Simulation summary

According to HSE06 (relaxed in HSE06), self-trapped holes (peroxide, charge state +2) in amorphous In-Ga-O (In:Ga = 3:1) (located within a few Å of an O atom contributing to the VBM, whose bonds were originally 2.03 Å to Ga and 2.08 and 2.08 Å to In) (remark: a learned potential made the glass; not checked against measurements, and a related check on crystals missed; one site in one model) has a correlation energy U of -0.67 eV.

At the rev-vdW-DF2 level, cyclo[CH2CH2CH2CH2CHCH] adsorbed on Al-terminated Al3Ti(110) (remark: this method missed its lab check on binding energies) shows a G_ads (harmonic), 10 Pa, 200 °C of 0.61 eV, a G_ads (harmonic), 10 Pa, 300 °C of 0.85 eV and a G_ads (harmonic), 10 Pa, 400 °C of 1.08 eV.

At the ωB97M-V//ωB97X-D3(BJ) level, gaseous FeO(OH)2 (name: dihydroxooxoiron) (remark: not checked against measurements; spin-contaminated) shows a vertical ionization potential of 10.46 eV and a VDE of the anion of 3.36 eV.

At the rev-vdW-DF2 level, Ni3Si2 (Cmcm) (remark: not checked against measurements) shows a formation free energy at 200 °C including harmonic vibrational contributions of -0.515 eV/atom, a formation free energy at 300 °C including harmonic vibrational contributions of -0.518 eV/atom and a formation free energy at 400 °C including harmonic vibrational contributions of -0.520 eV/atom.

At the r2SCAN on r2SCAN+rVV10 geometries level, V_O at the 180° domain wall parallel to (010) in the polar orthorhombic Pca2₁ phase of HfO2 (Pbca-type wall (tetragonal X2⁻ mode changes sign, polar layers in register), net charge +2, defect at fractional position (0.25, 0.75, 0.25) of the nonpolar parent, O site with CN = 3, wall area 53 Å² per defect, wall migration by the shift-across path (O crosses the cation plane)) (remark: not checked against measurements) shows a pristine-wall migration barrier for the same area of wall of 0.856 eV.

According to LAK on r2SCAN geometries, an O atom (bonded to 2 In and 2 Zn at 1.91 to 2.26 Å) in a-In–Ga–Zn–O with cation ratio In:Ga:Zn = 5:1:6 (quenched structure 2, no defects) (remark: such values missed their lab check; a learned potential made the glass) has a ¹⁷O quadrupolar coupling constant C_Q of 2.74 MHz.

At the rev-vdW-DF2 level, Rh3/(NH2 + H)/Si(100)-(2×1) (one pair on each dimer, all NH2 on the same side of the row) (energetically lowest form found, including reactive binding to the surface) (remark: the same calculation in r2SCAN+rVV10 missed its lab check; may include a change of the surface itself; an atom lies within the surface; it reacts with the surface, and a lower structure may well be missing) shows an E/atom above the bulk metal of 0.35 eV and a per-atom atomisation energy of the adsorbed cluster into gas-phase atoms, leaving the clean slab of 5.76 eV.

At the HSE06 hybrid DFT level, Na at the In position in c-In2O3 (global-minimum configuration found for each charge state) (remark: not checked against measurements) shows a change in defect formation energy at -1.5% volumetric strain under hydrostatic deformation, charge state -2, Fermi level at the VBM of 93 meV, a change in defect formation energy at +1.5% volumetric strain under hydrostatic deformation, charge state -2, Fermi level at the VBM of -101 meV, a strain-induced change in formation energy of the defect in charge state -2 with the Fermi level at the valence band maximum, most favourable orientation, (001) biaxial strain of -2% of 30 meV, a strain-induced change in formation energy of the defect in charge state -2 with the Fermi level at the valence band maximum, most favourable orientation, (001) biaxial strain of +2% of -225 meV, a ΔE_form (-1% strain, uniaxial stress ∥ [110], q = -2, EF at VBM, most stable orientation) of 4 meV and a ΔE_form (+1% strain, uniaxial stress ∥ [110], q = -2, EF at VBM, most stable orientation) of -36 meV.